## Hf0.5Zr0.5O2 in the antipolar orthorhombic phase, space group Pbca (No. 61), clamped to the polar phase's (101) plane at +2% biaxial strain, in its own lowest orientation, one quasi-random Hf16Zr16O64 cell
r2SCAN+rVV10 results
CN_eff(Hf): 6.8
mean bond length around Hf: 2.151 Å
CN_eff(Zr): 6.8
mean bond length around Zr: 2.163 Å
CN_eff(O): 3.4
mean bond length around O: 2.155 Å